Computed values

WRh2Pt6 (P42/mnm) by r2SCAN → elastic tensor component C11 432 GPa, elastic tensor component C12 183 GPa, elastic tensor component C13 227 GPa, elastic tensor component C33 406 GPa, elastic tensor component C44 134 GPa, elastic tensor component C66 91.8 GPa
Ti2Ta3Al3 (Pmmm) by r2SCAN → elastic tensor component C11 173 GPa, elastic tensor component C12 137 GPa, elastic tensor component C13 137 GPa, elastic tensor component C22 201 GPa, elastic tensor component C23 104 GPa, elastic tensor component C33 224 GPa
Zr2Rh5Ir (Pbam) by r2SCAN → elastic tensor component C44 162 GPa, elastic tensor component C55 162 GPa, elastic tensor component C66 92.9 GPa
Ba2PtSi (P21/m) by r2SCAN (remark: elastically unstable) → elastic tensor component C11 62.1 GPa, elastic tensor component C12 25.6 GPa, elastic tensor component C13 30.8 GPa, elastic tensor component C22 92.0 GPa, elastic tensor component C23 22.8 GPa, elastic tensor component C33 62.4 GPa
In5P3Te3 (Pmm2) by r²SCAN+rVV10 → elastic tensor component C11 88.2 GPa, elastic tensor component C12 17.6 GPa, elastic tensor component C13 35.6 GPa, elastic tensor component C22 82.0 GPa, elastic tensor component C23 35.3 GPa, elastic tensor component C33 67.1 GPa
C22H24O16Sm2 (P-1) by r²SCAN+rVV10 → elastic tensor component C44 19.3 GPa, elastic tensor component C55 4.5 GPa, elastic tensor component C66 6.4 GPa, elastic tensor component C14 0.2 GPa, elastic tensor component C15 -1.1 GPa, elastic tensor component C16 -3.1 GPa
YGe (Pnma) by r2SCAN → elastic tensor component C11 158 GPa, elastic tensor component C12 61.4 GPa, elastic tensor component C13 43.4 GPa, elastic tensor component C22 159 GPa, elastic tensor component C23 31.9 GPa, elastic tensor component C33 180 GPa
La2PdCuAs2O2 (P-4m2) by r2SCAN → elastic tensor component C11 171 GPa, elastic tensor component C12 55.5 GPa, elastic tensor component C13 66.2 GPa, elastic tensor component C33 98.6 GPa, elastic tensor component C44 34.8 GPa, elastic tensor component C66 46.7 GPa
YBiCr2O8 (F222) by r²SCAN+U → elastic tensor component C44 76.2 GPa, elastic tensor component C55 44.8 GPa, elastic tensor component C66 43.6 GPa
KFeS2 (potassium dithioferrate) (C2/c) by r2SCAN → elastic tensor component C11 30.4 GPa, elastic tensor component C12 12.7 GPa, elastic tensor component C13 15.4 GPa, elastic tensor component C22 31.7 GPa, elastic tensor component C23 7.8 GPa, elastic tensor component C33 67.2 GPa
YMnSi2 (P21/m) by r2SCAN → elastic tensor component C46 4.3 GPa
ScPd5Zn2 (I4/mmm) by r2SCAN → elastic tensor component C11 227 GPa, elastic tensor component C12 114 GPa, elastic tensor component C13 138 GPa, elastic tensor component C33 197 GPa, elastic tensor component C44 79.4 GPa, elastic tensor component C66 71.5 GPa
Sn2BiSb (R-3m) by r²SCAN+rVV10 → elastic tensor component C11 93.4 GPa, elastic tensor component C12 32.7 GPa, elastic tensor component C13 47.0 GPa, elastic tensor component C33 78.4 GPa, elastic tensor component C44 44.6 GPa, elastic tensor component C14 20.8 GPa
YSnF7 (P21/c) by r2SCAN → elastic tensor component C46 -21.9 GPa
InGaSn2 (P4/mmm) by r2SCAN (remark: elastically unstable) → elastic tensor component C11 46.7 GPa, elastic tensor component C12 52.1 GPa, elastic tensor component C13 47.9 GPa, elastic tensor component C33 46.7 GPa, elastic tensor component C44 3.5 GPa, elastic tensor component C66 17.2 GPa
Ba2Pt2Cu (Immm) by r2SCAN → elastic tensor component C44 17.6 GPa, elastic tensor component C55 14.9 GPa, elastic tensor component C66 34.8 GPa